First-principles data

ZrSi (zirconium silicide) (#225) by WC => density of states within about 0.2 eV of the Fermi energy 0.255 states/eV per atom, Fermi velocity averaged over the Fermi surface 4.379 10⁵ m/s
Li2ReCl6 (lithium rhenium chloride) (#148) by HSE06+D3(BJ) => GH 12.23 GPa, VRH Young's modulus 30.57 GPa, elastic constant C11 54.93 GPa, elastic constant C12 13.88 GPa, elastic constant C13 7.18 GPa, elastic constant C33 28.50 GPa